DFT results

crystal; system; functional; remark; result
hydroxylated monoclinic HfO2(-111), with 2.3 terminal OH and 2.3 bridging OH per nm²; reaction MoF6 → MoF5* + F*, 1.31 nm² cell, gas at 10 Pa; transition-state theory on rev-vdW-DF2//r2SCAN+rVV10; "this method missed its lab check on sticking probabilities; a higher saddle may lie on the way; an unconfirmed saddle; from a constrained structure, not a true saddle; includes a rearrangement of the surface; other bonds change too; the adsorbed and transition states count from slightly different forms of the surface; the adsorbed molecule has a nearly broken bond; the product can fall back, so it assumes a further step that takes 1 s"; "log10 of the site-normalized net reaction rate in s⁻¹ at 150 °C, with competing channels neglected 0.0; log10 of the site-normalized net reaction rate in s⁻¹ at 250 °C, with competing channels neglected 0.5; log10 of the site-normalized net reaction rate in s⁻¹ at 350 °C, with competing channels neglected 0.7; log10 of the site-normalized net reaction rate in s⁻¹ at 450 °C, with competing channels neglected -0.3"
methylated amorphous SiO2 (a model of SiOCH), with 2.8 Si-CH3 and 1.4 OH per nm², carrying the product of O-H* + Ru(acac)2(CO)2 → O-Ru(acac)(CO)2* + Hacac; H2 adsorbed, 1.45 nm² cell; transition-state theory on rev-vdW-DF2//r2SCAN+rVV10; "not checked against measurements; one patch of a glass that a learned potential made; the slab may have a lower form"; "Arrhenius activation energy of molecular desorption at 250 °C 0.29 eV; log10 k_des (k_des in s⁻¹) for desorption of the intact molecule at 150 °C 12.0; log10 k_des (k_des in s⁻¹) for desorption of the intact molecule at 250 °C 12.6; log10 k_des (k_des in s⁻¹) for desorption of the intact molecule at 350 °C 13.1"
bare TiN(100); "TiI4 adsorbed on a full inhibitor layer of aniline (bound by aniline → C6H6N* + ½ H2; 4.5 per nm²), 1.78 nm² cell, gas at 10 Pa"; transition-state theory on optB88-vdW//r2SCAN+rVV10; "not checked against measurements; with estimated vibrations"; lg θeq for molecular adsorption at 400 °C, with no reactions considered -9.8
bare tungsten(110); "reaction HfCl4 → HfCl3* + Cl* at a full inhibitor layer of phenol (bound by phenol → C6H5O* + ½ H2; 2.7 per nm²), 1.48 nm² cell, gas at 10 Pa"; transition-state theory on rev-vdW-DF2//r2SCAN+rVV10; "not checked against measurements; the product can fall back, so it assumes a further step that takes 1 s; with estimated vibrations"; "log10 of the site-normalized net reaction rate in s⁻¹ at 150 °C, with competing channels neglected -1.3; log10 of the site-normalized net reaction rate in s⁻¹ at 250 °C, with competing channels neglected -3.8; log10 of the site-normalized net reaction rate in s⁻¹ at 350 °C, with competing channels neglected -5.4"